Calculated properties

Compound & Case & Functional & Remark & Thermodynamic threshold energy at 0 K [eV] \\
\hline
the gas-phase dissociative electron attachment e⁻ + OsOCl4 → OsOCl3 + Cl⁻ & - & r2SCAN-D4//ωB97X-D3(BJ) & not checked against measurements & -1.08 \\
gas-phase dissociative ionization e⁻ + Nb(O)Me2 → Nb(O)Me⁺ + CH3 + 2 e⁻ & - & B2GP-PLYP-D3(BJ)//ωB97X-D3(BJ) & not checked against measurements & 10.21 \\
gas-phase ion-pair formation e⁻ + Al(vinyl) → Al⁺ + C2H3⁻ + e⁻ & - & PBE0-D3(BJ)//ωB97X-D3(BJ) & not checked against measurements & 8.85 \\
gas-phase dissociative electron attachment e⁻ + 4-FC6H4NH2 → C6H6N⁻ (SMILES Nc1cc[c]cc1) + F & parent molecule: 4-fluoroaniline & CCSD(T)//ωB97X-D3(BJ) & not checked against measurements & 4.34 \\
reaction HfH$_2$Cl$_2$(g) + e⁻ → HfH$_2$Cl⁻(g) + Cl(g) & - & B2GP-PLYP-D3(BJ)//ωB97X-D3(BJ) & not checked against measurements & 4.85 \\
the gas-phase dissociative ionization e⁻ + ZnCl2(OMe2) → ZnCl2 + Me2O⁺ + 2 e⁻ & - & ωB97M-V//ωB97X-D3(BJ) & not checked against measurements & 10.46 \\
gas-phase EI fragmentation pathway SiH(NH$_2$)$_2$ + e⁻ → Si(NH$_2$)$_2$ + H⁺ + 2e⁻ & - & CCSD(T)//ωB97X-D3(BJ) & not checked against measurements & 15.28 \\
electron-induced ion-pair dissociation of gaseous GeCl$_3$(OCH$_2$CF$_3$) into the GeCl$_3$⁻ anion and a rearranged OCH$_2$CF$_3$⁺ cation & - & PBE0-D3(BJ)//ωB97X-D3(BJ) & not checked against measurements & 7.63 \\
the gas-phase dissociative ionization e⁻ + Ru(CO)4(PH3) → Ru(CO)3(PH3)⁺ + CO + 2 e⁻ & - & ωB97M-V//ωB97X-D3(BJ) & not checked against measurements; far from the other functionals & 7.97 \\
the gas-phase dissociative ionization e⁻ + ZnEt(nPr) → Zn(nPr) + C2H5⁺ + 2 e⁻ & - & PBE0-D3(BJ)//ωB97X-D3(BJ) & not checked against measurements & 10.83 \\
Ni⁻ + N$_2$ channel in DEA to Ni(N$_2$) in the gas phase & - & CCSD(T)//ωB97X-D3(BJ) & not checked against measurements; some of this molecule's thresholds have a large triples correction & -0.24 \\
gas-phase dissociative ionization e⁻ + SiCl(NMe2)3 → SiCl(NMe2)2⁺ + NMe2 + 2 e⁻ & - & B2GP-PLYP-D3(BJ)//ωB97X-D3(BJ) & not checked against measurements & 9.90 \\